Computed values

Within RPBE//r²SCAN+rVV10, the Cl-terminated Si(111) surface, one Cl atop each top Si atom, after F substitution of 7.8 Cl nm⁻² (1.15 nm^2 surface supercell) (remark: r2SCAN+rVV10 missed its lab check on level shifts) is found to have a shift of the vacuum level from the unmodified surface (against the potential deep in the slab) of 0.77 eV. aminated monoclinic HfO2(001), with 3.8 bridging NH2 and 3.8 bridging OH per nm², after adsorbing 1.9 HCl per nm² (1.05 nm² cell) was studied in rev-vdW-DF2//r²SCAN+rVV10 (remark: a rebuilt layer, which a real surface needn't reach; the starting surface has a lower form), where its shift of the vacuum level from the unmodified surface (against the potential deep in the slab) equals -0.58 eV. initially bare β-Si3N4(10-10), after adsorbing 3.0 HF per nm² (1.32 nm² cell) was studied in rev-vdW-DF2//r²SCAN+rVV10 (remark: a rebuilt layer, which a real surface needn't reach), where its shift of the vacuum level from the unmodified surface (against the potential deep in the slab) equals -0.27 eV. Within RPBE//r²SCAN+rVV10, initially bare rutile TiO2(110), after replacing 1.7 O per nm² by 2 F each (1.15 nm² cell) (remark: a rebuilt layer, which a real surface needn't reach; sensitive to the slab's thickness) is found to have a shift of the vacuum level from the unmodified surface (against the potential deep in the slab) of 0.62 eV. initially bare α-Al2O3(0001) with 10.2 × 10¹⁴ O atoms/cm² each replaced by 2 F (1.37 nm^2 surface supercell) was studied in rev-vdW-DF2//r²SCAN+rVV10 (remark: a rebuilt layer, which a real surface needn't reach), where its shift of the vacuum level from the unmodified surface (against the potential deep in the slab) equals 2.74 eV.